Simulation summary

Calculations on an O atom (bonded to 1 Ga and 3 Zn at 1.92 to 2.06 Å) in InGaZnO₄ in the amorphous state (defect-free, quenched sample 6) with HSE06 on r²SCAN geometries (remark: such values missed their lab check; a learned potential made the glass) yield a ¹⁷O quadrupole coupling constant (C_Q) of -1.06 MHz.